{"formula": "CdHgMg₂S₄", "sg": "Pc, monoclinic", "xc": "r2SCAN+rVV10", "shear modulus μ [GPa]": 17, "Young's modulus [GPa]": 47}
{"formula": "AcMgIn2", "sg": "Pnma", "xc": "r²SCAN", "shear modulus μ [GPa]": 27, "Young's modulus [GPa]": 70}
{"formula": "K4As2Se5", "sg": "Cm", "xc": "r²SCAN", "shear modulus μ [GPa]": 5, "Young's modulus [GPa]": 12}
{"formula": "Ga₂BeS₄", "sg": "I4̄, tetragonal", "xc": "GGA-PBEsol", "shear modulus μ [GPa]": 38, "Young's modulus [GPa]": 92}